Q: What does DFT (PBEsol) give for V-substituted TiO$_2$ (rutile phase, 4 V replacing Ti, 1 Ti vacancy, 16 f.u. cell) (energetically most favorable arrangement found, stress-free (C2), referred to the ideal rutile cell with a ≤ b) (remark: not checked against measurements; functionals disagree on how polar it is; undoped rutile TiO2 comes out much too soft; includes local shifts around the defects)?
A: The average a-axis polar displacement of titanium atoms is 0.017 angstrom, the average polar displacement of Ti along b is 0.017 angstrom and the mean Ti polar displacement ⟨u$_c$⟩ is 0.000 angstrom.

Q: What does harmonic transition-state theory on RPBE//rev-vdW-DF2 give for the reaction RuCl4* → RuCl3* + Cl* on Ru(0001) precovered with 4.9 C2H5 per nm² (1.02 nm² cell) (remark: the layer has a lower arrangement that the search missed; the barrier may be too high, as the path starts above the reactants' lowest state; the layer rearranges into a higher form than its reference, and a lower one may exist; the search may have missed a lower arrangement of the layer; any barrier to entering the layer is left out; may be too fast, as any rise to the separated fragments isn't counted)?
A: The log10 of the reactive sticking coefficient at 300 °C, neglecting site blocking by the layer is -4.2.

Q: What does optB86b-vdW give for a parallel bilayer of GaSe-type AlSe on PtSe2 sliding from AbC AbbA to AbC BccB stacking (sites lettered from the bottom, anions in capitals, strained to a common lattice) (remark: not checked against measurements; sensitive to the choice of valence shells)?
A: The interlayer binding energy (in AbC AbbA stacking) is 20.21 meV/Å², the activation energy for interlayer sliding from AbC AbbA stacking is 18.03 meV per unit cell, the ΔE/A for sliding out of AbC AbbA stacking is 1.497 meV/Å², the energy barrier to sliding out of AbC BccB stacking is 13.61 meV per unit cell and the peak interlayer shear stress (out of AbC AbbA stacking) is 355 MPa.

Q: What does B3LYP-D4/C-PCM with no outer waters give for aqueous [Ru(C2H4NO2)2(OH)(H2O)] (octahedral, doublet, ligand bound by 2 amine N and 2 carboxyl O; ligand, in any protonation state: glycinate)?
A: The harmonic wavenumber of the highest-frequency mode is 3802 cm^-1.

Task: estimate the hybrid DFT (HSE06) result for a Ni$_\text{Sb}$ center in alpha-Sb$_2$Te$_3$.
Answer: minimum Ni–Te interatomic distance in charge state -1 2.73 angstrom, magnitude of the Ni displacement from its lattice site for defect charge -1 0.22 angstrom, minimum Ni–Te interatomic distance in charge state -2 2.67 angstrom and magnitude of the Ni displacement from its lattice site for defect charge -2 0.18 angstrom

Task: estimate the rev-vdW-DF2 result for the CH$_3$COH adsorbate on Pt(111).
Answer: adsorbate net charge from Bader charge analysis 0.34 e, adsorption-induced work function change at a coverage of one adsorbate per 1.29 nm² -0.64 eV and highest unscaled harmonic adsorbate frequency ω$_{max}$ 3034 cm^-1

Q: What does LDA on r2SCAN+rVV10 geometries give for a shorted MIM capacitor with a wurtzite Al$_{0.67}$Sc$_{0.33}$N(0001) dielectric and W(110) electrodes (8 cation planes thick, ordered alloy with zigzag chains of the rarer cation, bcc W strained to fit the film, abrupt single-domain model, with 2/3 N added for each outermost cation at its top interface) (remark: not checked against measurements; an electrode reconstructed)?
A: The difference in average electron barrier height of the two interfaces (polarization up minus down) is -0.16 eV and the E$_{up}$ − E$_{down}$ per unit area is -1.64 J/m^2.

Q: What does RPBE + harmonic transition-state theory on rescaled rev-vdW-DF2 geometries and vibrations give for inward diffusion of N at the Si-terminated tetragonal WSi2(112) surface (the most weakly bound atom of an adsorbed layer of 9.7 N atoms/nm² (8 per cell), with the others left on the surface, from its most stable site on the surface to that up to 2.15 Å deep) (remark: not checked against measurements; the layer reconstructs the surface, and other reconstructions may be lower; metastable, as a structure with one of the layer's atoms under the surface lies lower; the highest saddle may be that of a move along the surface)?
A: The log₁₀[k(200 °C)/s⁻¹] is -1.4, the log₁₀[k(300 °C)/s⁻¹] is 1.1 and the log₁₀[k(400 °C)/s⁻¹] is 2.9.